We ran r²SCAN with HSE06's shift on amorphous Sb27Ge18Te55 (remark: a learned potential made the glass; this method failed a lab check: Tauc gap, between like materials) and found that its calculated Tauc-plot optical bandgap is 0.459 eV. When amorphous Si53Zn18B16Al13 oxide is calculated with r²SCAN with HSE06's shift (remark: a learned potential made the glass), the calculated Tauc-plot optical bandgap is 5.28 eV and the n (λ = 633 nm) is 1.530. We ran r²SCAN with HSE06's shift on amorphous hafnium zirconium tantalum silicon oxide (Zr/(Hf+Zr+Ta+Si) = 0.3, Ta/(Hf+Zr+Ta+Si) = 0.28, Si/(Hf+Zr+Ta+Si) = 0.12) (remark: a learned potential made the glass) and found that its calculated Tauc-plot optical bandgap is 4.97 eV and its n (λ = 633 nm) is 2.050. We ran r²SCAN with HSE06's shift on amorphous Si61Y39 oxide (remark: a learned potential made the glass) and found that its calculated Tauc-plot optical bandgap is 6.45 eV and its n (λ = 633 nm) is 1.687. When amorphous SiBON (32.9 at.% Si, 3.7 at.% B, 47.6 at.% O and 15.9 at.% N) is calculated with r²SCAN with HSE06's shift (remark: a learned potential made the glass), the calculated Tauc-plot optical bandgap is 5.96 eV and the n (λ = 633 nm) is 1.582. We ran r²SCAN with HSE06's shift on amorphous silicon aluminum magnesium oxide (Al/(Si+Al+Mg) = 0.26, Mg/(Si+Al+Mg) = 0.12) (remark: a learned potential made the glass) and found that its calculated Tauc-plot optical bandgap is 6.46 eV and its n (λ = 633 nm) is 1.519. When amorphous HfMgZrON (24.5 at.% Hf, 9.1 at.% Mg, 5.9 at.% Zr, 41.8 at.% O and 18.8 at.% N) is calculated with r²SCAN with HSE06's shift (remark: a learned potential made the glass), the calculated Tauc-plot optical bandgap is 3.71 eV and the n (λ = 633 nm) is 2.270. We ran r²SCAN with HSE06's shift on amorphous SiBMgON (30.1 at.% Si, 6.9 at.% B, 6 at.% Mg, 17.7 at.% O and 39.3 at.% N) (remark: a learned potential made the glass) and found that its calculated Tauc-plot optical bandgap is 4.42 eV and its n (λ = 633 nm) is 1.889.